Task: estimate the r2SCAN+SOC result for the (110) surface of ZrAuGa [F-43m] (8.8 Å film).
Answer: work function 3.95 eV

Q: What does DFT (r2SCAN) give for the (001) surface of Mn6Co5Ni [Immm] (18.0 Å film)?
A: The work function is 4.34 eV.

Task: estimate the DFT (r2SCAN) result for a slab model of the (100) surface of LaAu3Al3 (~9 Å thick, indexed on the ordered crystal's axes, outermost Al replaced by Tl).
Answer: work function 3.94 eV

Task: estimate the HSE12 result for the (100) surface of Hf2Rh2Au [P4/mbm, tetragonal] (film thickness 11.0 Å).
Answer: work function 3.70 eV

Q: What does DFT-PBEsol give for the (101) surface of UBi2 [P4/nmm, tetragonal] (film thickness 7.9 Å) (remark: not the ground state; doubtful)?
A: The work function is 4.42 eV.

Q: What does DFT-PBEsol give for the (110) surface of MgNbPt2 [P4/mmm, tetragonal] (film thickness 8.1 Å)?
A: The work function is 4.53 eV.

Q: What does WC give for the (010) surface of Ti6O [Cmmm, orthorhombic] (film thickness 8.1 Å)?
A: The work function is 2.89 eV.

Q: What does DFT-PBEsol give for the (100) surface of B3N2P [I-4m2, tetragonal] (film thickness 5.5 Å)?
A: The work function is 4.39 eV.

Q: What does DFT (LDA) give for the (001) surface of HfPtPd2 [Cmcm] (6.9 Å film)?
A: The work function is 5.22 eV.

Task: estimate the hybrid DFT (HSE06) result for the (010) surface of NbW [Cmmm, orthorhombic] (film thickness 11.3 Å).
Answer: work function 4.78 eV

Q: What does DFT-PBEsol give for the (010) surface of FePd2Ni6 [C2/m] (5.3 Å film)?
A: The work function is 4.90 eV.

Q: What does DFT (LDA) give for the (100) surface of CaIrSn [P4/nmm, tetragonal] (film thickness 8.8 Å)?
A: The work function is 3.22 eV.

Task: estimate the DFT (r2SCAN) result for the (110) surface of full-Heusler TiCo2Si (film thickness 4.0 Å).
Answer: work function 4.18 eV

Q: What does HISS give for the (100) surface of Ba2TaAs3 [Cmcm] (12.8 Å film)?
A: The work function is 2.00 eV.

Q: What does DFT-PBEsol give for the (010) surface of Ca2N2I [C2/c, monoclinic] (film thickness 6.1 Å)?
A: The work function is 2.66 eV.

Task: estimate the hybrid DFT (HSE06) result for the (001) surface of Mn5Co6Si [Immm, orthorhombic] (film thickness 5.9 Å) (remark: doubtful).
Answer: work function 4.02 eV

Q: What does hybrid DFT (HSE06) give for the (10-11) surface of Pt3Zn2 [R-3m] (7.3 Å film)?
A: The work function is 4.85 eV.

Task: estimate the TASK result for a 2D form of CrPd2O6.
Answer: work function 7.65 eV

Task: estimate the DFT (LDA) result for the (100) surface of HfZrNb2Si2 [I4mm] (7.6 Å film).
Answer: work function 4.21 eV

Q: What does HSEsol give for the (11-20) surface of BaIr [R-3m, rhombohedral] (film thickness 8.7 Å) (remark: doubtful)?
A: The work function is 2.52 eV.

Q: What does hybrid DFT (HSE06) give for the (100) surface of BaAu [Pnma, orthorhombic] (film thickness 8.3 Å)?
A: The work function is 2.02 eV.

Task: estimate the hybrid DFT (HSE06) result for the (101) surface of Ta3B2 [P4/mbm] (7.2 Å film).
Answer: work function 3.80 eV

Task: estimate the DFT (r2SCAN) result for the (001) surface of Ti3CuAl2 [P2/m, monoclinic] (film thickness 20.5 Å).
Answer: work function 4.25 eV

Q: What does BEEF-vdW give for a slab model of the (010) surface of IrCo (~8 Å slab cut parallel to {0001} of the hexagonal parent structure, with Pt occupying the outermost Co sites)?
A: The work function is 5.67 eV.